Calculated properties

## CuFeSe2 (space group P-42m)
r2SCAN results
formation energy from the elements: -0.4 eV per atom

## LiBO2 (space group P21/c)
PBE0 results
formation energy from the elements: -2.5 eV per atom
expt.: formation enthalpy = -1032.2 kJ/mol (298.15 K)